DFT results

## intermetallic Ag2CuSn (space group P4/mmm, #123)
PET-OMat-S (machine-learned potential) results
energy of formation: 0.1 eV/atom

## SrAg2S2 (strontium silver sulfide) (space group I4_1/amd, #141)
HSE06 results
calculated smallest direct gap: 3.078 eV